Simulation summary

O substituting for N in Ti4GaN2 (Cmcm) (25% O) was studied in r2SCAN+SOC, where its density of states within about 0.4 eV of the Fermi energy equals 0.490 states/eV per atom.

Iridium-site bismuth in TaIrSi (Pnma) (site fraction 1/8) was studied in vdW-DF3-opt1, where its density of states within about 0.4 eV of the Fermi energy equals 0.449 states/eV per atom.

Within r2SCAN+rVV10, W₅Cr₃N₈ (P3m1) is found to have a density of states within about 0.4 eV of the Fermi energy of 0.397 states/eV per atom, a spin polarization near E_F of 18.57 % and a maximum spin magnetic moment on a single atom of 1.814 μB.

Within r2SCAN, the neutral hydrogen interstitial (Hᵢ) in ZrTi₂VN₄ (F222) (32-atom cell) is found to have a density of states within about 0.4 eV of the Fermi energy of 0.361 states/eV per atom, a spin polarization near E_F of 4.45 %, a total spin magnetic moment of the cell of 0.254 μB and a maximum spin magnetic moment on a single atom of 1.825 μB.

Ti5MoBi2 (I4/mmm) was studied in r2SCAN+SOC, where its density of states within about 0.4 eV of the Fermi energy equals 0.861 states/eV per atom.

NbCo5 (F-43m) was studied in PBEsol, where its density of states within about 0.4 eV of the Fermi energy equals 1.407 states/eV per atom, its spin polarization near E_F equals -59.08 % and its maximum spin magnetic moment on a single atom equals 1.567 μB.

Within BEEF-vdW, KSrNb₂O₆ (Cmmm) is found to have a density of states within about 0.4 eV of the Fermi energy of 0.189 states/eV per atom.

A neutral aluminum-site vacancy (V(Al)) (site 4 of 4) in YZr₃Al₈ (R3m) (36-atom cell) was studied in r2SCAN, where its density of states within about 0.4 eV of the Fermi energy equals 0.482 states/eV per atom.

Within PBEsol, a gallium dopant on a tin site (Ga(Sn)) in Sc₂Pd₂Sn (P4/mbm) (1 in 6) is found to have a density of states within about 0.4 eV of the Fermi energy of 0.577 states/eV per atom.

Within mBEEF, a strontium dopant on a barium site (Sr(Ba)) (site 1 of 2) in Ba₄La₃YTe₈ (R3̄m) (1 in 8) is found to have a density of states within about 0.4 eV of the Fermi energy of 0.622 states/eV per atom.

NiCu5Al6 (Cmmm) was studied in r2SCAN, where its density of states within about 0.4 eV of the Fermi energy equals 0.207 states/eV per atom.

Within PBEsol, a neutral aluminum-site vacancy (V(Al)) (site 3 of 3) in Mg₅Al₉ (R3̄m) (56-atom cell) is found to have a density of states within about 0.4 eV of the Fermi energy of 0.420 states/eV per atom.

Within LDA, a neutral Ca vacancy (12-fold site) in Ca3Ga4Al2 (C2/m) (27-atom cell) is found to have a density of states within about 0.4 eV of the Fermi energy of 0.390 states/eV per atom.

A neutral Pt interstitial in Pt5AlSn (P4/mmm) (28-atom cell) was studied in r2SCAN, where its density of states within about 0.4 eV of the Fermi energy equals 0.418 states/eV per atom.

Within HSE06, Fe₁₁Ni₂Co₂Pt (Pmmm) (far pair) is found to have a density of states within about 0.4 eV of the Fermi energy of 0.238 states/eV per atom, a spin polarization near E_F of -0.06 %, a total spin magnetic moment of the cell of 39.75 μB and a maximum spin magnetic moment on a single atom of 3.278 μB.

Within BEEF-vdW, distrontium copper trioxide (Immm) is found to have a density of states within about 0.4 eV of the Fermi energy of 0.130 states/eV per atom.

ZrPtIn5 (P4/mmm) was studied in r2SCAN+SOC, where its density of states within about 0.4 eV of the Fermi energy equals 0.421 states/eV per atom.

Within TASK, Ti substituting for Y (next to 3 Ca, 12 Mg and 1 Y) in CaMg8Y3 (P3m1) (1 in 9) is found to have a density of states within about 0.4 eV of the Fermi energy of 0.671 states/eV per atom, a spin polarization near E_F of 6.30 % and a maximum spin magnetic moment on a single atom of 1.845 μB.

BaRh₂P₂ (I4/mmm) was studied in r2SCAN, where its density of states within about 0.4 eV of the Fermi energy equals 0.653 states/eV per atom.

HfZr₂TaS₈ (C2/m) was studied in SG4, where its density of states within about 0.4 eV of the Fermi energy equals 0.291 states/eV per atom.

Hf₂Ta₄C₅ (C2/m) was studied in HISS, where its density of states within about 0.4 eV of the Fermi energy equals 0.217 states/eV per atom.

Within r2SCAN+rVV10, Mn8Si (I4/mmm) is found to have a density of states within about 0.4 eV of the Fermi energy of 1.127 states/eV per atom.

Within r2SCAN+SOC, a neutral Ag interstitial in Mg3Y3AuAgCu (P3) (27-atom cell) is found to have a density of states within about 0.4 eV of the Fermi energy of 0.662 states/eV per atom.

Hf₇NbRh₂Zn₂ (I4/mmm) (far pair) was studied in HISS, where its density of states within about 0.4 eV of the Fermi energy equals 0.455 states/eV per atom.